DFT results

CoPt, (001) film, about 9 Å thick ({311} on the underlying cubic axes)
functional: PBEsol
magnetic moment per atom: 1.16 μ_B/atom

Ge2O6Ti (space group C2)
functional: SevenNet-l3i5 (machine-learned potential)
isotropic aggregate V_S: 2.344 km/s
elastic-constant Debye temperature T_D: 302.8 K

Cl4Zr (space group P2/c), neutral vacancy on the Cl sublattice (V_Cl) (2-fold site), 30-atom cell
functional: PBE+D3(BJ)
mean radial shift ⟨Δr⟩ of the defect's first neighbours (negative if inward): 0.320 angstrom
maximum displacement of a host atom from its unrelaxed position: 0.383 angstrom

monoclinic HNaO, neutral interstitial O (O_i), 24-atom cell
functional: WC
net μ_spin per cell: 2 Bohr magnetons
largest local spin magnetic moment μ_spin: 1.019 Bohr magnetons

(100) ordered Sc0.4In0.2Al0.4N surface (space group C2/m), 17.6 Å film
functional: PBEsol
calculated E_g^dir: 0.680 eV

zinc-blende CHf (space group F-43m)
functional: PBE
mean atomic volume: 16.1 Å³/atom

δ3-MoN
functional: PBEsol
DOS within ~0.4 eV of E_F: 0.408 states/eV per atom

ZnSiN2 (space group R3m), (11-20) surface, 6.1 Å film
functional: MACE-MPA-0 (machine-learned potential)
surface energy: 1.01 J/m²

(100) C54 Si2Ti surface, 6.0 Å film
functional: LDA
DOS within ~0.2 eV of E_F: 0.731 states/eV per atom

hcp Cu
functional: LDA (VWN)
DOS within ~0.4 eV of E_F: 0.317 states/eV per atom

(100) ordered Cs0.5Rb0.5 surface (space group P4/mmm), 10.4 Å film
functional: PBE
DOS within ~0.2 eV of E_F: 1.099 states/eV per atom

2H-S2Sn (space group P-3m1), under -1.6% of biaxial strain in the (0001) plane
functional: PBE+D3(BJ)
unit-cell parameter a: 3.609 angstrom
unit-cell parameter c: 5.889 angstrom
measured: unstrained S2Sn (hP3, P-3m1): a = 3.64 Å

InGaSe2 (space group P3m1), sheet, 1 layer
functional: LDA
cleavage energy: 0.16 J/m²

(001) lacunar spinel GaSe8Ta4 surface, 15.5 Å film
functional: PBE
remark: doubtful: it includes the strain energy of another functional's geometry
surface energy: 0.26 J/m²

(10-10) 4H-CSi surface, 5.4 Å film, hydrogen-capped
functional: HSE06@PBE
conduction band minimum below the vacuum level: 1.52 eV

ordered ScIn0.5Al0.5O3 (space group R3)
functional: PBE
unit-cell parameter a: 5.285 angstrom
unit-cell parameter c: 14.16 angstrom